Crystal, Space group, Case, Functional, Remark, Result
aqueous oxidation of the Si-Si bond of SiF3-SiH2BH3⁻ (a cluster model of boron-doped silicon) by peracetic acid, -, "stepwise oxidation mechanism, 3 additional explicit waters, etchant concentration 1 mol/L", ωB97M-V/SMD//B3LYP-D4, this method missed its lab check, "electronic energy of the reactant complex relative to the isolated reactants -30.0 kJ/mol; electronic energy of the first transition state (Si–O bond formation with hydrogen transfer) with respect to the isolated reactants -3.3 kJ/mol; electronic energy of the intermediate (IM, adduct) relative to the separated-reactant asymptote -11.0 kJ/mol; relative electronic energy of TS2 (Si-O forming, Si-Si breaking, O-O breaking, H transfer) vs. separated reactants 11.7 kJ/mol; ΔEel(separated reactants → product complex) -567.9 kJ/mol"
wurtzite AlN, P63mc, "Hf on Al's site next to Zn on Al's site, charge -1, spin 1/2, about Cs symmetry, nucleus: Zn with 4 N at 2.00 to 2.05 Å, part of the defect, 3.05 Å from the atom with the most spin", HSE06, the isotropic part lacks core polarization, ⁶⁷Zn isotropic hyperfine interaction A_iso -0.17 MHz; axial hyperfine parameter b(⁶⁷Zn) (where A∥ = a + 2b) 0.07 MHz
added Ni atom in a-As2Se3, -, "net charge 0, mean of the cells", r2SCAN, not checked against measurements; a learned potential made the glass; the guest binds to a flaw of the glass in some cells, energy barrier to migrate 10 Å from the most stable site 1.34 eV
(101) surface of α-cristobalite SiO2 with a single-silanol density of 4.9 nm⁻², -, "etch step (*CH2)SiF3 + HCl(g) → *CH3 + SiClF3(g) (HCl breaking the last Si-C back bond), simulation cell of 1.63 nm²", r2SCAN+rVV10, not checked against measurements, binding energy of the reactant to the surface (negative if bound) -0.44 eV; reaction energy from separated reactants to separated products -0.52 eV; energy change on forming the adsorbed products from the separated reactants -0.73 eV; energy required to desorb the volatile reaction product 0.21 eV
ZrSiO4, I41/amd, "Al on Si's site, charge +1, spin 1, about C2 symmetry, nucleus: Zr with 8 O at 2.06 to 2.30 Å, 2.22 Å from the atom with the most spin, mean of 2 alike", DD-PBE0 on HSE06 geometries, "a lower, rearranged state exists; the isotropic part is numerically unsure by about 3 MHz; the isotropic part lacks core polarization", isotropic component of the ⁹¹Zr hyperfine tensor 4.10 MHz
H-decorated In_Si near the (001) Si–Si3N4 interface, -, "Si side of interface 1, d = 3.9 Å", r2SCAN, one site in one model; shallow levels aren't counted, stable charge q for EV ≤ EF ≤ EC of Si 0.00 e
Nb4N3 (niobium nitride), #139, Ga_{i}, r2SCAN, -, Ga Bader charge -0.85 e; magnetic moment on the Ga atom 0 μ_B; V_rel 14.0 Å^3; closest Ga-Nb contact 2.37 Å
amorphous indium zinc oxide with an atomic In:Zn ratio of 1:3, -, "Zn atom (bonded to 4 O at 1.93 to 2.26 Å), quenched structure 5, no defects", r2SCAN with semicore states, such values missed their lab check; a learned potential made the glass, electric quadrupole interaction constant C_Q(⁶⁷Zn) 38.8 MHz